Computed values

rev-vdW-DF2 predicts that Sn2NbTe6 [C2/m] has a mean atomic volume of 31.8 Å³/atom.